According to r²SCAN, Cu2ZnGa2S5 [Cm] has a shortest Ga–neighbor distance in the first coordination shell of 2.255 Å and a longest Ga–X distance (X = first-shell neighbor) of 2.331 Å.
According to r²SCAN, CaGa4O7 [No. 15] has a shortest Ga–neighbor distance in the first coordination shell of 1.809 Å and a longest Ga–X distance (X = first-shell neighbor) of 1.886 Å.
At the HSE06 level, AgGaSe2O8 [No. 12] shows a shortest Ga–neighbor distance in the first coordination shell of 1.935 Å and a longest Ga–X distance (X = first-shell neighbor) of 1.994 Å.
At the r²SCAN level, Ca3Cu3Ga6Sn2Si [No. 5] shows a shortest Ga–neighbor distance in the first coordination shell of 2.459 Å and a longest Ga–X distance (X = first-shell neighbor) of 2.697 Å.
At the r²SCAN level, Sc2Ga4AlInO12 [C2] shows a shortest Ga–neighbor distance in the first coordination shell of 1.823 Å and a longest Ga–X distance (X = first-shell neighbor) of 1.893 Å.
According to PBEsol, Ga3AsTe3 [No. 160] (at 6 GPa) (remark: doubtful) has a shortest Ga–neighbor distance in the first coordination shell of 2.600 Å.
According to r²SCAN, Ga3BP2Sb2 [No. 8] has a shortest Ga–neighbor distance in the first coordination shell of 2.341 Å and a longest Ga–X distance (X = first-shell neighbor) of 2.658 Å.
According to r²SCAN, ordered Ga0.8Al0.2Sb [No. 8] has a shortest Ga–neighbor distance in the first coordination shell of 2.653 Å and a longest Ga–X distance (X = first-shell neighbor) of 2.662 Å.
At the HSE06 level, ordered In0.125Ga0.375Al0.5As [No. 5] shows a shortest Ga–neighbor distance in the first coordination shell of 2.455 Å and a longest Ga–X distance (X = first-shell neighbor) of 2.485 Å.
According to r²SCAN, In5GaN5As [No. 8] has a shortest Ga–neighbor distance in the first coordination shell of 2.019 Å and a longest Ga–X distance (X = first-shell neighbor) of 2.110 Å.
At the r²SCAN level, AgCu2GaS4 [No. 31] (remark: doubtful: two programs disagree under PBEsol) shows a shortest Ga–neighbor distance in the first coordination shell of 2.281 Å and a longest Ga–X distance (X = first-shell neighbor) of 2.298 Å.